Computed values

[r²SCAN with spin–orbit coupling] K2SiS4 in C2/m: spin splitting of the valence band = 0.00 meV, valence-band linear Rashba/Dresselhaus spin-splitting coefficient = 0.00 eV Å, spin-orbit-induced spin splitting in the conduction band = 0.00 meV, k-linear conduction-band spin-splitting coefficient = 0.00 eV Å
[r²SCAN with spin–orbit coupling] Ca2SnI6 in P-31m: spin splitting of the valence band = 0.00 meV, valence-band linear Rashba/Dresselhaus spin-splitting coefficient = 0.00 eV Å, split-off gap in the conduction band = 0.33 eV, spin-orbit-induced spin splitting in the conduction band = 0.00 meV, k-linear conduction-band spin-splitting coefficient = 0.00 eV Å
[r²SCAN with spin–orbit coupling] ordered Na0.5Li0.5Br0.5Cl0.5 in P63mc: spin splitting of the valence band = 0.00 meV, spin-orbit-induced spin splitting in the conduction band = 0.00 meV
[r²SCAN with spin–orbit coupling] Bi6O8S in R-3: spin splitting of the valence band = 0.00 meV, valence-band linear Rashba/Dresselhaus spin-splitting coefficient = 0.00 eV Å, spin-orbit-induced spin splitting in the conduction band = 0.00 meV, k-linear conduction-band spin-splitting coefficient = 0.00 eV Å
[r²SCAN with spin–orbit coupling] C7H8O4 in P21/c: spin splitting of the valence band = 0.00 meV, valence-band linear Rashba/Dresselhaus spin-splitting coefficient = 0.00 eV Å, spin-orbit-induced spin splitting in the conduction band = 0.00 meV, k-linear conduction-band spin-splitting coefficient = 0.00 eV Å
[r²SCAN with spin–orbit coupling] K4SrP2S8 in Ibam: spin splitting of the valence band = 0.00 meV, valence-band linear Rashba/Dresselhaus spin-splitting coefficient = 0.00 eV Å, spin-orbit-induced spin splitting in the conduction band = 0.00 meV, k-linear conduction-band spin-splitting coefficient = 0.00 eV Å
[r²SCAN with spin–orbit coupling] tungsten diselenide in P-6m2: spin splitting of the valence band = 0.00 meV, spin-orbit-induced spin splitting in the conduction band = 38 meV
[r²SCAN with spin–orbit coupling] KCeAlS4 in P21/m: spin splitting of the valence band = 0.00 meV, valence-band linear Rashba/Dresselhaus spin-splitting coefficient = 0.00 eV Å, spin-orbit-induced spin splitting in the conduction band = 0.00 meV, k-linear conduction-band spin-splitting coefficient = 0.00 eV Å
[r²SCAN with spin–orbit coupling] AlSO2Cl3 in P-1: spin splitting of the valence band = 0.00 meV, valence-band linear Rashba/Dresselhaus spin-splitting coefficient = 0.00 eV Å, spin-orbit-induced spin splitting in the conduction band = 0.00 meV, k-linear conduction-band spin-splitting coefficient = 0.00 eV Å
[r²SCAN with spin–orbit coupling] Ba2MgSb2 in Ibam: spin splitting of the valence band = 0.00 meV, valence-band linear Rashba/Dresselhaus spin-splitting coefficient = 0.00 eV Å, spin-orbit-induced spin splitting in the conduction band = 0.00 meV, k-linear conduction-band spin-splitting coefficient = 0.00 eV Å
[r²SCAN with spin–orbit coupling] ordered In0.125Ga0.875Sb in F-43m: spin splitting of the valence band = 0.00 meV, spin-orbit-induced spin splitting in the conduction band = 0.00 meV
[r²SCAN with spin–orbit coupling] CsTl2ZnCl5 in I4/mcm: spin splitting of the valence band = 0.00 meV, valence-band linear Rashba/Dresselhaus spin-splitting coefficient = 0.00 eV Å, spin-orbit-induced spin splitting in the conduction band = 0.00 meV, k-linear conduction-band spin-splitting coefficient = 0.00 eV Å
[r²SCAN with spin–orbit coupling] 4H-AlN in P63mc: spin splitting of the valence band = 0.00 meV, spin-orbit-induced spin splitting in the conduction band = 0.00 meV
[r²SCAN with spin–orbit coupling] CsRbIn2Cl4 in P2/m: spin splitting of the valence band = 0.00 meV, valence-band linear Rashba/Dresselhaus spin-splitting coefficient = 0.00 eV Å, spin-orbit-induced spin splitting in the conduction band = 0.00 meV, k-linear conduction-band spin-splitting coefficient = 0.00 eV Å
[r²SCAN with spin–orbit coupling] La2NSeF in C2/m: spin splitting of the valence band = 0.00 meV, valence-band linear Rashba/Dresselhaus spin-splitting coefficient = 0.00 eV Å, spin-orbit-induced spin splitting in the conduction band = 0.00 meV, k-linear conduction-band spin-splitting coefficient = 0.00 eV Å
[r²SCAN with spin–orbit coupling] HgSiAsH in P3m1: spin splitting of the valence band = 1 meV, spin-orbit-induced spin splitting in the conduction band = 0.00 meV, k-linear conduction-band spin-splitting coefficient = 0.09 eV Å